DFT results

## KRb₂TlCl₆ in R-3, no. 148
HSE results
transverse speed of sound in a polycrystal: 1.190 km/s
elastic Debye temperature: 123.6 K

## CsRbSe in F-43m, no. 216
r²SCAN results
remark: doubtful
hole mass (harmonic mean over directions): 2.355 m_e

## Na3H2F in Immm
r2SCAN+SOC results
calculated smallest direct gap: 5.546 eV

## Ta₁₀CoCu in C2/m, no. 12
PBEsol+DMFT results
largest lasting moment of a d shell in the paramagnet: 0.519 μB
largest instantaneous moment of a d shell: 1.558 μB
mass enhancement of the quasiparticles: 1.202

## PoAlGaTe₄ in I-4, no. 82
SCAN+rVV10 results
hole mass (harmonic mean over directions): 0.917 m_e

## Ta2NbAsP2 in Amm2
MACE-MPA-0 (machine-learned potential) results
volume: 16.1 Å³ per atom

## Pb2CdSnSe4 in R3m
WC results
calculated band gap: 0.23 eV

## BaSbAs in P3m1
GGA-PBEsol results
volume: 31.2 Å³ per atom